Compound	System	Functional	Bader charge of the carbon solute [e]
NiSi (MnP prototype), (101) twin boundary, C interstitial	solute at its minimum-energy site, area per solute 1.01 nm²	DFT (r2SCAN)	-2.69